Simulation summary

We ran PBEsol on W-site Cl at the commensurate tetragonal WSi$_2$(110)/TiN(111) heterointerface, Ti-terminated on the TiN side (A = 0.71 nm² per solute, coincidence lattice of 4:9 surface meshes, azimuthal rotation 0.2°, TiN strained by 1.2% and 0.4%) (remark: the same calculation in r2SCAN missed its lab check; an idealized interface, with no sites tried inside the TiN; the conductor would break within itself first) and found that its change in Griffith work of interfacial separation per solute atom (Rice-Wang, negative if embrittling), solute on the WSi$_2$ fracture surface is -3.09 eV.
When the isolated neutral P–In diatomic system (lowest state found, E(AB) − E(A) − E(B)) is calculated with scalar-relativistic CCSD(T) (remark: not checked against measurements), the interaction potential at an internuclear distance of 0.25 Å is 7883.1 eV, the interaction potential at an internuclear distance of 0.3 Å is 5253.7 eV, the interaction potential at an internuclear distance of 0.35 Å is 3645.9 eV, the interaction potential at an internuclear distance of 0.4 Å is 2559.6 eV, the interaction potential at an internuclear distance of 0.45 Å is 1842.3 eV and the interaction potential at an internuclear distance of 0.5 Å is 1361.5 eV.
We ran RPBE ΔSCF on r2SCAN+rVV10 geometries on an N atom (bonded to 3 C; one of 2 alike) of intact adsorbed 1,3-dimethylimidazol-2-ylidene on clean (100) surface of TiN (areal coverage of 0.86 per square nanometer) (remark: not checked against measurements; the hole is probably overscreened in this small cell) and found that its core-level N 1s binding-energy shift (relative to N bonded to 3 C in gaseous IMe, after adding the adsorbate-free surface's work function) is -1.54 eV.
We ran ωB97M-V/SMD//B3LYP-D4 on the third transition state in the aqueous cleavage of the Si-O bond of Si(NHSiH3)(OSiH3)(OH)-OSiH3 (a cluster model of silicon oxynitride) by HF (3 further explicit waters, etchant at 1 mol/L, associative path; at this point: Si-O breaks) and found that its WBI(Si–O_leaving) is 0.21, its charge of the central Si in Knizia's intrinsic atomic orbital scheme is 1.89 e and its q$_{IAO}$(leaving O) is -0.86 e.
We ran r2SCAN on the (10$\bar{1}$0) inversion domain boundary with the IDB* structure in hexagonal zinc(II) oxide [P6$_3$mc] (n = 2×10²⁰ cm⁻³) and found that its excess volume per unit fault area, ΔV/A is 0.062 Å.
When the 180° domain wall on (010) in polar orthorhombic (Pca21) HfO2 (with the tetragonal pattern reversed and the polar layers in register, which is locally Pbca, strained across the polar axis by 0% along a and -3% along b) is calculated with HSE06 on r2SCAN+rVV10 geometries (remark: not checked against measurements), the calculated band gap (of a single domain, on the supercell's k-mesh) is 6.08 eV, the calculated band gap (with the walls, on the supercell's k-mesh) is 6.04 eV, the VBM shift relative to a single domain is -0.02 eV and the conduction band offset relative to a single domain is -0.06 eV.
When the reaction MoCl5 → MoCl4* + Cl* at a full inhibitor layer of pyridine (bound by pyridine → pyridine*; 2.5 per nm²) on bare Ru(0001) (1.57 nm² cell) is calculated with rev-vdW-DF2//r2SCAN+rVV10 (remark: not checked against measurements; includes a rearrangement of the surface; the inhibitors move aside, over an unknown barrier), the saddle-point energy relative to the isolated reactants is -3.63 eV, the change in transition-state energy due to the inhibitor (inhibited − uninhibited, most favorable site on each) is 1.45 eV and the energy change of reaction from isolated reactants to adsorbed products is -3.91 eV.
We ran harmonic transition-state theory on RPBE//rev-vdW-DF2 on the reaction SiCl2F* → SiCl2* + F* on Ni-terminated δ-Ni2Si(100) (axes b < a < c) and found that its log10 of the forward rate constant in s⁻¹ at 200 °C is 0.4, its log10 of the forward rate constant in s⁻¹ at 300 °C is 2.6, its log10 of the forward rate constant in s⁻¹ at 400 °C is 4.1 and its log10 of the reverse rate coefficient in s⁻¹ per surface site at 300 °C, for unit coverages of the reacting species is 7.7.
When gaseous GeHI2 (name: diiodogermyl radical) is calculated with PBE0-D3(BJ)//ωB97X-D3(BJ) (remark: not checked against measurements), the vertical IE is 8.30 eV, the adiabatic ionization energy (AIE) is 7.62 eV and the adiabatic electron affinity (AEA) is 3.13 eV.
When rock-salt lutetium monosulfide (at the r2SCAN equilibrium geometry) is calculated with r2SCAN, the product of bulk resistivity and electron mean free path, ρ₀λ, for constant mean free path is 9.34 ×10⁻¹⁶ Ω m².
When one impact of a neutral 8 eV He atom on bare W(100) slab (incident along the normal, on a line that passes 0.42 Å from W at the top and 1.76 Å from W 1.5 Å below the top, slab at 0 K, at the moment of the greatest force on the projectile) is calculated with r2SCAN (remark: not checked against measurements; one trajectory, not a mean), the potential energy relative to the slab at rest and the projectile at infinity is 7.33 eV.
When anatase-phase TiO$_2$ with 2 Lu substituted for Ti and 1 O atom removed in a cell of 12 formula units (lowest in energy of the arrangements tried, cell shape and volume relaxed, space group P1) is calculated with r2SCAN+rVV10 (remark: not checked against measurements), the mean titanium–ligand distance is 1.922 Å, the effective number of neighbours coordinating titanium is 5.4, the mean lutetium–ligand distance is 2.152 Å and the effective number of neighbours coordinating lutetium is 5.9.